Computed values

crystal, symmetry, case, theory, remark, result
GeSnSi4N8, Pm, -, DFT-PBEsol, -, D_calc 4.215 g cm⁻³; mean nearest-neighbor separation 1.770 Å; cell parameter a 7.895 Å; b 3.019 Å; lattice constant c 7.923 Å; β (conventional cell) 119.9 degrees
ordered Hg0.5Zn0.5Te, R3m, -, PW91, doubtful: the gap is so narrow that the bands may be crossed or inverted, calculated E_g^dir 0.058 eV
ordered Ga0.5Al0.5N, P3m1, "point defect Si(Al) (site 3 of 3), 16.7% Si substitution", hybrid DFT (HSE06), doubtful, calculated largest energy gap near the Fermi level 2.094 eV; total spin magnetic moment of the cell 0.487 μB; largest on-site spin moment 0.114 μB
Ca2SbCl(11-20), P3m1, 6.9 Å thin film, DFT (LDA), doubtful: it includes the strain energy of another functional's geometry, surface energy per unit area 0.62 J m-2
NbW3S8, P-6m2, "Sb substituting for S (site 3 of 4), 1 in 24", SevenNet-l3i5 (machine-learned potential), doubtful: it includes the strain energy of another functional's geometry, substitution energy 2.02 eV
AgInTe2, R3m, "point defect V(Te)^{0} (next to 3 Ag and 1 In), 28 atoms per supercell, pure elements as reference", DFT-PBE, -, E_form 0.86 eV
Cr2SeTe, P4mm, -, DFT-PBE, -, calculated electronic band gap 0.00 eV
Sb4Se5S, Pmn21, -, PBE+D3(BJ), -, D_calc 5.828 g cm⁻³; mean nearest-neighbor separation 2.656 Å; cell parameter a 3.964 Å; b 11.68 Å; lattice constant c 11.25 Å; nearest-neighbor distance averaged over Se atoms 2.701 Å
hcp Co(0001), P6_3/mmc, 15.8 Å thin film, DFT-PBEsol, -, net spin moment 1.60 μB per atom
Co2SbAsS2, P2_1, -, DFT-PBE, -, ΔE_f -0.36 eV atom⁻¹
Ba2Ag2PBi(11-20), P-6m2, 4.7 Å thin film, DFT-PBEsol, -, mean nearest-neighbor separation 2.785 Å; z_max − z_min of the slab's atomic positions 3.079 Å; shortest nearest-neighbor distance 2.443 Å
CdZnO2, P3m1, "neutral Cd vacancy, 36-atom cell, from the pure elements", DFT (r2SCAN), doubtful: it includes the strain energy of another functional's geometry, E_form 5.13 eV
BaAl4(100), I4/mmm, 13.6 Å thin film, PET-OMAD-S (machine-learned potential), -, surface energy per unit area 0.78 J m-2
PtNiSi, Imm2, "point defect Co(Ni), +3% (110) epitaxial strain, dopant fraction 1/8", DFT-PBEsol, -, cell parameter a 3.720 Å; b 3.990 Å; lattice constant c 5.642 Å; mean dopant-site bond length (CN = 10) 2.607 Å; relative change in mean atomic volume -0.184 %
Sc2InGaO6, R3, -, DFT-PBEsol, -, volume per atom 11.4 Å³ per atom
Pb3Ti2SnO9, P4mm, "point defect H(i)^{0}, cell size N_atoms = 30", DFT (r2SCAN), -, maximum displacement of a host atom from its unrelaxed position 0.122 Å